Computed values

hybrid DFT (HSE06) run on ZrPdSb in No. 62, (001) slab, d_slab = 11.9 Å finished: DOS within ~0.2 eV of E_F = 0.504 states/eV per atom
hybrid DFT (HSE06) run on TiPd, (010) surface slab, slab thickness of about 11 Å, indexed in the ordered cell, Pd atoms nearest the surface replaced with Au finished: DOS within ~0.2 eV of E_F = 0.851 states/eV per atom
hybrid DFT (HSE06) run on NbW₂Ge₂Si₄ in No. 107, (110) slab, d_slab = 6.9 Å finished: DOS within ~0.2 eV of E_F = 0.510 states/eV per atom
hybrid DFT (HSE06) run on Ru₄FeGa₅ in No. 123, (110) slab, d_slab = 4.2 Å finished: DOS within ~0.2 eV of E_F = 0.446 states/eV per atom, largest local spin magnetic moment μ_spin = 3.150 μB
DFT (r2SCAN) run on Rh in R-3m finished: DOS within ~0.2 eV of E_F = 1.481 states/eV per atom, average v_F = 4.116 10⁵ m/s
DFT-PBEsol run on Cr2Al in P-3m1 finished: DOS within ~0.2 eV of E_F = 0.640 states/eV per atom, average v_F = 3.833 10⁵ m/s
vdW-DF2 run on CuZnBi in No. 63, free-standing 2D crystal, 1-layer finished: DOS within ~0.2 eV of E_F = 0.297 states/eV per atom
DFT (LDA) run on SrPdNiZn in No. 160 finished: DOS within ~0.2 eV of E_F = 0.446 states/eV per atom, average v_F = 5.683 10⁵ m/s
hybrid DFT (HSE06) run on Ba₂Ag in No. 164, (101̄0) slab, d_slab = 16.4 Å finished: DOS within ~0.2 eV of E_F = 0.834 states/eV per atom
HISS run on Rb4Hg2O in C2/m finished: DOS within ~0.2 eV of E_F = 0.287 states/eV per atom
N12 run on WSb₂S in No. 12, (110) slab, d_slab = 9.4 Å finished: DOS within ~0.2 eV of E_F = 0.422 states/eV per atom
HSE12s run on Sr3Ir2Ga4 in C2/m, (010) surface, 8.9 Å film finished: DOS within ~0.2 eV of E_F = 0.496 states/eV per atom
hybrid DFT (HSE06) run on Ta6Nb, (100) film, about 10 Å thick ({210} on the underlying cubic axes), with V for the outermost Ta finished: DOS within ~0.2 eV of E_F = 0.921 states/eV per atom
HISS run on NbRh, (001) surface slab, thickness ~11 Å, Zr replacing the outermost Nb atoms finished: DOS within ~0.2 eV of E_F = 0.608 states/eV per atom
DFT-PBEsol run on Mn4CuAl5 in P4/mmm, (110) surface, 5.8 Å film finished: DOS within ~0.2 eV of E_F = 0.808 states/eV per atom, electron spin polarization in an energy window around E_F = -15.12 %, largest local spin magnetic moment μ_spin = 3.007 μB
HISS run on BaPd₂SnSb in No. 11 (remark: doubtful) finished: DOS within ~0.2 eV of E_F = 0.354 states/eV per atom
hybrid DFT (HSE06) run on Ca₃Hf₂TaN₆ in No. 12, (100) slab, d_slab = 13.9 Å finished: DOS within ~0.2 eV of E_F = 0.113 states/eV per atom
DFT (r2SCAN) run on Ag₅Cu₄ in No. 164, (101̄1) slab, d_slab = 9.5 Å finished: DOS within ~0.2 eV of E_F = 0.275 states/eV per atom
hybrid DFT (HSE06) run on ScPt₂In in No. 123, (110) slab, d_slab = 12.1 Å (remark: doubtful) finished: DOS within ~0.2 eV of E_F = 0.340 states/eV per atom
DFT (r2SCAN) run on TiAl in No. 51 finished: DOS within ~0.2 eV of E_F = 0.993 states/eV per atom
DFT-PBEsol run on PtAg in No. 164, (0001) slab, d_slab = 9.5 Å finished: DOS within ~0.2 eV of E_F = 0.891 states/eV per atom
BEEF-vdW run on Ni3Cu7 in C2/m, (110) surface, 10.2 Å film finished: DOS within ~0.2 eV of E_F = 0.682 states/eV per atom
HSEsol run on Ta₄CoP in No. 124, (101) slab, d_slab = 7.7 Å finished: DOS within ~0.2 eV of E_F = 0.559 states/eV per atom
r2SCAN+rVV10 run on TiV3 in Cmcm, (001) surface, 6.3 Å film finished: DOS within ~0.2 eV of E_F = 1.343 states/eV per atom
OFR2 run on PuBr₃ in No. 63 (remark: doubtful) finished: DOS within ~0.2 eV of E_F = 1.440 states/eV per atom, electron spin polarization in an energy window around E_F = 100 %
DFT (r2SCAN) run on YNi₂B₂C in No. 139, (100) slab, d_slab = 7.0 Å finished: DOS within ~0.2 eV of E_F = 0.447 states/eV per atom
DFT-PBEsol run on V₃B₂ in No. 127, (100) slab, d_slab = 11.4 Å finished: DOS within ~0.2 eV of E_F = 0.623 states/eV per atom
hybrid DFT (HSE06) run on WIr₂Al in No. 123, (110) slab, d_slab = 10.0 Å finished: DOS within ~0.2 eV of E_F = 0.474 states/eV per atom
DFT-PBEsol run on Mn₂AuC in No. 166, (112̄0) slab, d_slab = 7.2 Å finished: DOS within ~0.2 eV of E_F = 0.632 states/eV per atom, electron spin polarization in an energy window around E_F = -29.76 %, largest local spin magnetic moment μ_spin = 2.647 μB
DFT (r2SCAN) run on HfTaSi in No. 129, (100) slab, d_slab = 11.3 Å finished: DOS within ~0.2 eV of E_F = 0.655 states/eV per atom
r2SCAN+rVV10 run on LuPdAl in P-62m, (10-10) surface, 6.2 Å film (remark: doubtful) finished: DOS within ~0.2 eV of E_F = 0.912 states/eV per atom
hybrid DFT (HSE06) run on Fe₂Co₂Ni in No. 107, (100) slab, d_slab = 4.9 Å (remark: doubtful: the run may have ended in a false, metastable or unconverged electronic or spin state) finished: DOS within ~0.2 eV of E_F = 0.273 states/eV per atom, electron spin polarization in an energy window around E_F = -6.98 %, largest local spin magnetic moment μ_spin = 3.287 μB